Computed values

| Formula | Case | Method | Remark | Formation energy relative to Ru(s), CH4(g), NH3(g), H2O(g) and H2(g) [eV] |
|---|---|---|---|---|
| Ru(Me-amd)(CO) adsorbed on Ru(0001) precovered with 9.8 O per nm² | 1.02 nm² cell, Me-amd: N,N'-dimethylacetamidinate | r2SCAN+rVV10//rev-vdW-DF2 | the same calculation in rev-vdW-DF2 missed its lab check on clean surfaces | 6.59 |